First-principles data

According to DFT-r2SCAN, SrGa2 (P6/mmm) (r2SCAN structure) has a G/A (ballistic) across (0001) of 0.222 ×10¹⁵ S/m², a G/A (ballistic) across (10-10) of 0.397 ×10¹⁵ S/m², a G/A (ballistic) across (11-20) of 0.394 ×10¹⁵ S/m² and a G/A (ballistic) across (10-11) of 0.347 ×10¹⁵ S/m².
According to DFT-r2SCAN, tetragonal CaNiGe (P4/nmm) (r2SCAN structure) has a G/A (ballistic) across (001) of 0.337 ×10¹⁵ S/m², a G/A (ballistic) across (100) of 0.720 ×10¹⁵ S/m², a G/A (ballistic) across (110) of 0.728 ×10¹⁵ S/m², a G/A (ballistic) across (101) of 0.645 ×10¹⁵ S/m² and a G/A (ballistic) across (111) of 0.681 ×10¹⁵ S/m².
According to r2SCAN + SOC, filled skutterudite Co4SnSb12 (r2SCAN structure) has a G/A (ballistic) across (001) of 0.219 ×10¹⁵ S/m², a G/A (ballistic) across (110) of 0.239 ×10¹⁵ S/m² and a G/A (ballistic) across (111) of 0.245 ×10¹⁵ S/m².
At the LAK level, BaIrGe3 (I4mm) (r2SCAN structure) shows a G/A (ballistic) across (001) of 0.415 ×10¹⁵ S/m², a G/A (ballistic) across (100) of 0.319 ×10¹⁵ S/m², a G/A (ballistic) across (110) of 0.309 ×10¹⁵ S/m², a G/A (ballistic) across (101) of 0.353 ×10¹⁵ S/m² and a G/A (ballistic) across (111) of 0.328 ×10¹⁵ S/m².
At the LAK level, HfCoAs (Pnma) (r2SCAN structure, axes b < a < c) (remark: its Fermi surface is small, so slight doping could change this greatly) shows a G/A (ballistic) across (111) of 0.0463 ×10¹⁵ S/m².
At the DFT-PBEsol level, orthorhombic HfRuSi (Ima2) (r2SCAN structure, axes c < a < b) shows a G/A (ballistic) across (001) of 0.149 ×10¹⁵ S/m², a G/A (ballistic) across (100) of 0.414 ×10¹⁵ S/m², a G/A (ballistic) across (010) of 0.127 ×10¹⁵ S/m², a G/A (ballistic) across (110) of 0.366 ×10¹⁵ S/m², a G/A (ballistic) across (101) of 0.309 ×10¹⁵ S/m² and a G/A (ballistic) across (011) of 0.152 ×10¹⁵ S/m².
According to DFT-PBEsol, tetragonal LaNi2Sn2 (I4/mmm) (r2SCAN structure) has a G/A (ballistic) across (001) of 0.660 ×10¹⁵ S/m², a G/A (ballistic) across (100) of 0.567 ×10¹⁵ S/m², a G/A (ballistic) across (110) of 0.560 ×10¹⁵ S/m², a G/A (ballistic) across (101) of 0.612 ×10¹⁵ S/m² and a G/A (ballistic) across (111) of 0.584 ×10¹⁵ S/m².
At the DFT-HSE06 level, hexagonal ScBe5 (P6/mmm) (r2SCAN structure) shows a G/A (ballistic) across (0001) of 0.579 ×10¹⁵ S/m², a G/A (ballistic) across (10-10) of 0.593 ×10¹⁵ S/m², a G/A (ballistic) across (11-20) of 0.618 ×10¹⁵ S/m² and a G/A (ballistic) across (10-11) of 0.650 ×10¹⁵ S/m².
At the DFT-PBEsol level, tetragonal La2RhIn8 (P4/mmm) (r2SCAN structure) shows a G/A (ballistic) across (001) of 0.280 ×10¹⁵ S/m², a G/A (ballistic) across (100) of 0.464 ×10¹⁵ S/m², a G/A (ballistic) across (110) of 0.486 ×10¹⁵ S/m², a G/A (ballistic) across (101) of 0.453 ×10¹⁵ S/m² and a G/A (ballistic) across (111) of 0.474 ×10¹⁵ S/m².
At the DFT-PBEsol level, orthorhombic Rh2Si (Pnma) (remark: not checked against measurements) shows a G/A (ballistic) across (111) of 0.552 ×10¹⁵ S/m² and a mean ballistic G/A, averaged over all planes of 0.571 ×10¹⁵ S/m².
According to DFT-PBEsol, CaNi2Ge2 (I4/mmm) (remark: not checked against measurements) has a G/A (ballistic) across (001) of 0.655 ×10¹⁵ S/m², a G/A (ballistic) across (100) of 0.806 ×10¹⁵ S/m², a G/A (ballistic) across (110) of 0.782 ×10¹⁵ S/m², a G/A (ballistic) across (101) of 0.810 ×10¹⁵ S/m², a G/A (ballistic) across (111) of 0.795 ×10¹⁵ S/m² and a mean ballistic G/A, averaged over all planes of 0.779 ×10¹⁵ S/m².
According to LAK, hexagonal YCuIn (P-62m) (r2SCAN structure) has a G/A (ballistic) across (0001) of 0.578 ×10¹⁵ S/m², a G/A (ballistic) across (10-10) of 0.229 ×10¹⁵ S/m², a G/A (ballistic) across (11-20) of 0.227 ×10¹⁵ S/m² and a G/A (ballistic) across (10-11) of 0.526 ×10¹⁵ S/m².
According to DFT-HSE06, Zr2Zn (I4/mmm) (r2SCAN structure) (remark: the lattice has imaginary phonons at 295 K in one or more functionals) has a G/A (ballistic) across (001) of 0.392 ×10¹⁵ S/m², a G/A (ballistic) across (100) of 0.613 ×10¹⁵ S/m², a G/A (ballistic) across (110) of 0.584 ×10¹⁵ S/m², a G/A (ballistic) across (101) of 0.602 ×10¹⁵ S/m² and a G/A (ballistic) across (111) of 0.580 ×10¹⁵ S/m².
According to r2SCAN + SOC, NiRhP (P4/nmm) (r2SCAN structure) has a G/A (ballistic) across (001) of 0.225 ×10¹⁵ S/m², a G/A (ballistic) across (100) of 0.251 ×10¹⁵ S/m², a G/A (ballistic) across (110) of 0.241 ×10¹⁵ S/m², a G/A (ballistic) across (101) of 0.241 ×10¹⁵ S/m² and a G/A (ballistic) across (111) of 0.239 ×10¹⁵ S/m².
At the DFT-r2SCAN level, hexagonal Lu5Tl3 (P63/mcm) (r2SCAN structure) shows a G/A (ballistic) across (0001) of 0.250 ×10¹⁵ S/m², a G/A (ballistic) across (10-10) of 0.249 ×10¹⁵ S/m², a G/A (ballistic) across (11-20) of 0.255 ×10¹⁵ S/m² and a G/A (ballistic) across (10-11) of 0.265 ×10¹⁵ S/m².
According to DFT-PBEsol, B19 MoIr (remark: not checked against measurements) has a G/A (ballistic) across (001) of 0.909 ×10¹⁵ S/m², a G/A (ballistic) across (100) of 1.13 ×10¹⁵ S/m², a G/A (ballistic) across (010) of 1.15 ×10¹⁵ S/m², a G/A (ballistic) across (110) of 1.19 ×10¹⁵ S/m², a G/A (ballistic) across (101) of 1.08 ×10¹⁵ S/m² and a G/A (ballistic) across (011) of 1.12 ×10¹⁵ S/m².
At the DFT-HSE06 level, orthorhombic TaPt2 (Cmcm) (r2SCAN structure, axes c < b < a) shows a G/A (ballistic) across (001) of 0.526 ×10¹⁵ S/m², a G/A (ballistic) across (100) of 0.374 ×10¹⁵ S/m², a G/A (ballistic) across (010) of 0.470 ×10¹⁵ S/m², a G/A (ballistic) across (110) of 0.458 ×10¹⁵ S/m², a G/A (ballistic) across (101) of 0.497 ×10¹⁵ S/m² and a G/A (ballistic) across (011) of 0.458 ×10¹⁵ S/m².
At the DFT-r2SCAN level, orthorhombic Li2Tl (Cmcm) (r2SCAN structure, axes a < c < b) shows a G/A (ballistic) across (111) of 0.539 ×10¹⁵ S/m².
According to DFT-r2SCAN, orthorhombic LuNiSi2 (Cmcm) (r2SCAN structure, axes a < c < b) has a G/A (ballistic) across (001) of 0.591 ×10¹⁵ S/m², a G/A (ballistic) across (100) of 0.547 ×10¹⁵ S/m², a G/A (ballistic) across (010) of 0.426 ×10¹⁵ S/m², a G/A (ballistic) across (110) of 0.547 ×10¹⁵ S/m², a G/A (ballistic) across (101) of 0.560 ×10¹⁵ S/m² and a G/A (ballistic) across (011) of 0.588 ×10¹⁵ S/m².
According to DFT-PBEsol, orthorhombic CaPtAl (Pnma) (r2SCAN structure, axes b < a < c) has a G/A (ballistic) across (001) of 0.300 ×10¹⁵ S/m², a G/A (ballistic) across (100) of 0.427 ×10¹⁵ S/m², a G/A (ballistic) across (010) of 0.613 ×10¹⁵ S/m², a G/A (ballistic) across (110) of 0.592 ×10¹⁵ S/m², a G/A (ballistic) across (101) of 0.378 ×10¹⁵ S/m² and a G/A (ballistic) across (011) of 0.557 ×10¹⁵ S/m².
At the r2SCAN + SOC level, hexagonal Hf6CoBi2 (P-62m) (r2SCAN structure) shows a G/A (ballistic) across (0001) of 0.723 ×10¹⁵ S/m², a G/A (ballistic) across (10-10) of 0.171 ×10¹⁵ S/m², a G/A (ballistic) across (11-20) of 0.170 ×10¹⁵ S/m² and a G/A (ballistic) across (10-11) of 0.642 ×10¹⁵ S/m².
At the r2SCAN + SOC level, rhombohedral Ca3Ag2Al7 (R-3m) (r2SCAN structure) shows a G/A (ballistic) across (0001) of 0.319 ×10¹⁵ S/m², a G/A (ballistic) across (10-10) of 0.508 ×10¹⁵ S/m², a G/A (ballistic) across (11-20) of 0.522 ×10¹⁵ S/m² and a G/A (ballistic) across (10-11) of 0.503 ×10¹⁵ S/m².
According to DFT-HSE06, phi-AgIn2 (I4/mcm) (remark: not checked against measurements) has a G/A (ballistic) across (001) of 0.824 ×10¹⁵ S/m², a G/A (ballistic) across (100) of 0.809 ×10¹⁵ S/m², a G/A (ballistic) across (110) of 0.745 ×10¹⁵ S/m², a G/A (ballistic) across (101) of 0.786 ×10¹⁵ S/m², a G/A (ballistic) across (111) of 0.802 ×10¹⁵ S/m² and a mean ballistic G/A, averaged over all planes of 0.795 ×10¹⁵ S/m².
According to r2SCAN + SOC, inverse perovskite Ca3TlN (r2SCAN structure) has a G/A (ballistic) across (001) of 0.301 ×10¹⁵ S/m², a G/A (ballistic) across (110) of 0.342 ×10¹⁵ S/m² and a G/A (ballistic) across (111) of 0.365 ×10¹⁵ S/m².